Calculated properties

orthorhombic Ga4NAs2Sb (Pmm2) by AM05 → near-Fermi-level density of states (DOS, window half-width ≈ 0.2 eV) 0.134 states/eV per atom
Li2O (Fm-3m) by LDA → conduction-band effective mass 0.51 m_0
NbMo3C2N2 (Pm), -0.8% biaxial strain in the (010) plane by optB88-vdW → near-Fermi-level density of states (DOS, window half-width ≈ 0.2 eV) 0.269 states/eV per atom
monoclinic ordered Sc0.25In0.25Al0.5N (P2/m) by GW (G₀W₀@PBE) → computed lowest direct band-gap energy E_dir 3.196 eV